Computed values

RPBE run on interstitial O atom at the asymmetric Σ75 interface joining (3 -4 0) and (2 -11 10) faces of fcc Rh grains, 52.2° misorientation, position 52 in the MLIP stability order of 164 sites (most stable = 1), coverage of 0.92 solute atoms per nm² (remark: not checked against measurements; the solute changed the boundary's structure) finished: E_seg relative to the most stable site in bulk Rh (negative if bound) = -0.92 eV